Task: estimate the LAK on r2SCAN geometries result for an In atom (with a share of the trapped electrons; neighbours O at 2.07, 2.14, 2.16 and 2.21 Å; nearest metal Ga at 2.68 Å; 2.1 Å from the defect) at an O vacancy holding one H (charge -1; as H on metal; the missing O was bonded to 1 In and 2 Ga; nearest metals Ga at 1.8 Å, Ga at 1.8 Å, In at 2.1 Å, Ga at 3.6 Å and Ga at 3.6 Å) in amorphous In-Ga-Zn oxide (In:Ga:Zn = 2:3:1) (remark: such values missed their lab check, which had only other elements; a learned potential made the glass; it may ionize in a larger cell; metals trap two of the electrons, and in HSE06 such forms are almost never as stable as charge +1).
Answer: nuclear quadrupole interaction constant C_Q(¹¹⁵In) 346 MHz and η (EFG) 0.07

Task: estimate the HSE06 on r2SCAN geometries result for an In atom (bonded to 6 O; 3.55 Å from the defect) at an O vacancy (charge 0; the missing O was bonded to 3 In and 1 Ga; nearest metals In at 1.8 Å, In at 2.0 Å, In at 2.2 Å, Ga at 2.4 Å and Ga at 3.3 Å) in InGaZnO4 with an amorphous structure (remark: such values missed their lab check, which had only other elements; a learned potential made the glass).
Answer: nuclear quadrupole interaction constant C_Q(¹¹⁵In) 230 MHz

Q: What does DFT (r2SCAN) give for an In atom (bonded to 6 O; 3.69 Å from the defect) at an O vacancy holding one H (charge -1; as H on metal; the missing O was bonded to 3 In; nearest metals In at 1.5 Å, In at 2.1 Å, In at 2.4 Å, Zn at 2.4 Å and In at 3.6 Å) in amorphous InZnO_x (In/Zn = 2/1) (remark: such values missed their lab check, which had only other elements; a learned potential made the glass; it may ionize in a larger cell; metals trap two of the electrons, and in HSE06 such forms are almost never as stable as charge +1; includes a lasting rearrangement of the glass)?
A: The nuclear quadrupole interaction constant C_Q(¹¹⁵In) is 198 MHz and the η (EFG) is 0.60.

Q: What does DFT (r2SCAN) give for an In atom (bonded to 6 O; 3.63 Å from the defect) at an O vacancy (charge +2; the missing O was bonded to 2 In, 1 Ga and 1 Zn; nearest metals Ga at 2.0 Å, In at 2.1 Å, In at 2.5 Å, Zn at 2.6 Å and Zn at 3.2 Å) in amorphous In-Ga-Zn oxide (In:Ga:Zn = 4:2:3) (remark: such values missed their lab check, which had only other elements; a learned potential made the glass)?
A: The nuclear quadrupole interaction constant C_Q(¹¹⁵In) is 161 MHz and the η (EFG) is 0.45.

Q: What does LAK on r2SCAN geometries give for an In atom (bonded to 5 O; 3.09 Å from the defect) at interstitial H (charge -1; as a hydroxyl; nearest metals In at 2.6 Å, Ga at 2.7 Å, In at 2.7 Å, In at 3.1 Å and Zn at 3.2 Å) in amorphous mixed oxide of indium, gallium and zinc in the atomic proportions 10:1:1 (remark: such values missed their lab check, which had only other elements; a learned potential made the glass; metals trap two of the electrons, and in HSE06 such forms are almost never as stable as charge +1; includes a lasting rearrangement of the glass)?
A: The nuclear quadrupole interaction constant C_Q(¹¹⁵In) is 143 MHz.

Task: estimate the HSE06 on r2SCAN geometries result for an In atom (bonded to 5 O at 2.07 to 2.20 Å) in amorphous mixed oxide of indium, gallium and zinc in the atomic proportions 3:1:1 (defect-free, quenched sample 1) (remark: such values missed their lab check, which had only other elements; a learned potential made the glass).
Answer: nuclear quadrupole interaction constant C_Q(¹¹⁵In) 209 MHz

Q: What does LAK on r2SCAN geometries give for an In atom (neighbours O at 2.10, 2.16, 2.20, 2.22 and 2.57 Å; H at 1.91 Å; nearest metal In at 3.22 Å; 1.91 Å from the defect) at an O vacancy holding one H (charge +1; as H on metal; the missing O was bonded to 4 In; nearest metals In at 2.2 Å, In at 2.3 Å, In at 2.4 Å, In at 2.5 Å and In at 3.7 Å) in amorphous InGaO_x (In/Ga = 1/1) (remark: such values missed their lab check, which had only other elements; a learned potential made the glass)?
A: The nuclear quadrupole interaction constant C_Q(¹¹⁵In) is 282 MHz and the η (EFG) is 0.29.

Task: estimate the HSE06 on r2SCAN geometries result for an In atom (bonded to 6 O at 2.12 to 2.45 Å) in amorphous In-Zn oxide (In:Zn = 1:1) (defect-free, quenched sample 1) (remark: such values missed their lab check, which had only other elements; a learned potential made the glass).
Answer: nuclear quadrupole interaction constant C_Q(¹¹⁵In) 131 MHz